- HgBa2Ca2Zn3O8 (P4/mmm), +1.6% uniaxial strain along [100]: DFT-PBE density of electronic states g(E) within roughly 0.4 eV on either side of the Fermi level 0.124 states/eV per atom
- monoclinic VSnTe4 (P2/m): optB86b-vdW density of electronic states g(E) within roughly 0.4 eV on either side of the Fermi level 0.671 states/eV per atom, maximum atom-resolved spin moment 1.014 Bohr magnetons